First-principles data

Within HSE03+SOC, Hf2ZrTi3N6 [C2/m] (+0.8% uniaxial strain along [100]) is found to have a computed band gap of 0.0 eV.
Within DFT (LDA), CaAuCd$_3$ [I4mm] is found to have a computed band gap of 0.0 eV.
Within BEEF-vdW, Ca$_4$GeAs [P4/mmm] is found to have a computed band gap of 0.0 eV.
AlIn$_3$NP$_2$As [Pm] was studied in DFT-r2SCAN, where its computed band gap equals 0.0 eV.
Within GW (G0W0@PBE), ScBiV$_2$O$_8$ [I$\bar{4}$m2] is found to have a computed band gap of 3.9 eV.
LaAgAlIn [F$\bar{4}$3m] (at the lattice parameters of LaAgZnIn) was studied in vdW-DF3-opt2, where its computed band gap equals 0.0 eV.
Within HSE06+D3(BJ), Hf$_3$TaS$_6$TeSe [Cm] is found to have a computed band gap of 0.0 eV.
rock-salt yttrium(III) nitride (under uniaxial strain of +3% in the [001] direction, other dimensions fixed) was studied in DFT-PBEsol (remark: doubtful: the gap is so narrow that the bands may be crossed or inverted), where its computed band gap equals 0.1 eV. As measured, unstrained YN (Fm-3m) has a band gap of 1.5 eV.